Computed values

We ran r²SCAN on Ca3Ni6PtB2 (R-3m) and found that its real part of the dielectric function at 633 nm is -5.9 and its ε_2 at 633 nm is 16.

When Zr3Ir2CuAl3 (P-62m) is calculated with r²SCAN, the 3p-projected electron count per Al site in the occupied bands is 2.4 and the normalized first moment of the occupied Al 3p projected density of states about E_F is -3.23 eV.

We ran r2SCAN+rVV10 on PtTeSe (P3m1) and found that its ε_2 at 3 eV excluding the intraband (Drude) term is 13 and its ε_2 at 5 eV excluding the intraband (Drude) term is 7.1.

When Hf2VS4 (C2/m) is calculated with r²SCAN, the net spin moment is 0.00 μB per atom.

When YScZn (P63/mmc) is calculated with r²SCAN, the ε_2 at 0.5 eV excluding the intraband (Drude) term is 59, the ε_2 at 0.75 eV excluding the intraband (Drude) term is 41, the ε_2 at 1 eV excluding the intraband (Drude) term is 54, the ε_2 at 1.25 eV excluding the intraband (Drude) term is 30, the ε_2 at 1.5 eV excluding the intraband (Drude) term is 19 and the ε_2 at 2 eV excluding the intraband (Drude) term is 8.9.

When CaFeB14 (Imma) is calculated with r²SCAN, the mean net atomic charge of Ca from Bader analysis is 1.44 e, the mean net atomic charge of Fe from Bader analysis is 0.91 e and the mean net atomic charge of B from Bader analysis is -0.17 e.

We ran r2SCAN+U on KVMo2O8 (C2/c) and found that its net spin moment is 0.17 μB per atom.

When ordered ScSb0.75P0.25 (Cmmm) is calculated with r²SCAN, the K_0 is 77 GPa.

When C6H9ClN2 (P-1) is calculated with r2SCAN+rVV10, the 2p-projected electron count per C site in the occupied bands is 2.9, the barycentre of the filled part of the C 2p band referenced to the valence band edge E_v is -4.85 eV, the 1s-projected electron count per H site in the occupied bands is 0.7, the barycentre of the filled part of the H 1s band referenced to the valence band edge E_v is -5.36 eV, the 2p-projected electron count per N site in the occupied bands is 3.2 and the barycentre of the filled part of the N 2p band referenced to the valence band edge E_v is -4.27 eV.

When EuNi2Ga3 (Cmcm) is calculated with r²SCAN, the nearest-neighbour Ni–Ga distance is 2.37 Å and the nearest-neighbour Eu–Ga distance is 3.14 Å.

When CrTi5(PO4)6 (P1) is calculated with HSE06, the calculated energy band gap is 1.31 eV.

We ran r2SCAN+rVV10 on C7H12Cl3NO4 (P-1) and found that its calculated minimum vertical gap between the valence and conduction bands is 4.60 eV.

When Ag6MnGeS8 (F-43m) is calculated with r²SCAN, the nearest-neighbour Mn–S distance is 2.16 Å, the nearest-neighbour Ge–S distance is 2.23 Å and the nearest-neighbour Ag–S distance is 2.49 Å.

We ran r²SCAN on Ni5CuSb2 (I4/mmm) and found that its atomic volume is 12.8 Å³/atom.

We ran r2SCAN+rVV10 on Cs2AgCl5 (I4mm) and found that its principal component of the electric field gradient at the cesium site is 6.84 ×10²¹ V/m², its quadrupole asymmetry parameter for cesium is 0.12, its absolute value of eQV_zz/h at the cesium nucleus is 0.567 MHz, its highest-frequency Cs NQR line is 0.121 MHz, its principal component of the electric field gradient at the silver site is -11.1 ×10²¹ V/m² and its quadrupole asymmetry parameter for silver is 0.00.

We ran r²SCAN on Ce3N2Te2 (C2/m) and found that its spontaneous magnetization is 0.13 T and its spin polarization ratio at the Fermi level is 100 %.

We ran r²SCAN on chromium tetraboride (Immm) and found that its ε_2 at 0.5 eV excluding the intraband (Drude) term is 39, its ε_2 at 0.75 eV excluding the intraband (Drude) term is 21, its ε_2 at 1 eV excluding the intraband (Drude) term is 15, its ε_2 at 1.25 eV excluding the intraband (Drude) term is 11, its ε_2 at 1.5 eV excluding the intraband (Drude) term is 12 and its ε_2 at 2 eV excluding the intraband (Drude) term is 17.

We ran r²SCAN on SrMnRuAs2 (I-4m2) and found that its nearest-neighbour Mn–As distance is 2.47 Å, its nearest-neighbour Ru–As distance is 2.47 Å and its nearest-neighbour Sr–As distance is 3.30 Å.

When YCo6Si6 (P6/mmm) is calculated with r²SCAN, the absorption cross section per unit volume of a small sphere in water from 400 to 700 nm is 12 μm²/μm³ and the absorption cross section per unit volume of a small sphere in water from 700 to 1350 nm is 4.7 μm²/μm³.

When CdPaCl6 (R-3) is calculated with r2SCAN+rVV10, the energy separation to the next valence band of the same spin is 2.87 eV and the energy offset to the valence-band maximum of the other spin channel is 2.89 eV.

We ran r²SCAN on HfRuZn11 (C2/m) and found that its principal component of the electric field gradient at the hafnium site is -17.5 ×10²¹ V/m², its quadrupole asymmetry parameter for hafnium is 0.25, its absolute value of eQV_zz/h at the hafnium nucleus is 1423 MHz, its highest-frequency Hf NQR line is 303 MHz, its principal component of the electric field gradient at the ruthenium site is 2.95 ×10²¹ V/m² and its quadrupole asymmetry parameter for ruthenium is 0.32.

When Na4Bi3InS8 (R-3m) is calculated with HSE06, the calculated energy band gap is 2.02 eV.

When V14MoRh (P4/mmm) is calculated with r²SCAN, the enthalpy of formation is -0.12 eV/atom.

When BaFeGe2 (C2/m) is calculated with r²SCAN, the calculated energy band gap is 0.00 eV.